Simulation summary

crystal	space group	system	method	result
SnIrBr5(010) slab	#12	-	r²SCAN	surface formation energy 0.04 J/m²
LaYV2O6	#11	-	HSE	calculated minimum vertical gap between the valence and conduction bands 2.79 eV; calculated band gap including spin-orbit coupling 2.78 eV
Sr3MoO6	#148	H(i)	r²SCAN, against HSE06's band edges	donor ionization energy ΔE_D from the conduction band edge 1.06 eV; formation energy of interstitial H⁺ with the Fermi level at the valence band maximum (H2 gas reference) -2.36 eV
KReN2	Cmce	-	r²SCAN+rVV10	average volume per atom 18.2 Å3/atom